DFT results

We ran DFT-PBEsol on a single Ir adatom at a B-type step on Ir(111) with Zn in every other edge site (remark: the same calculation in r2SCAN+rVV10 missed its lab check on barriers; the adatom is metastable, as it's lower once it enters or rearranges the surface; the added element's arrangement is assumed) and found that its step-edge exchange barrier for downward transport, referenced to the adatom at the upper edge is 0.552 eV and its excess energy of the exchange-descent transition state over the terrace-diffusion transition state is -0.162 eV.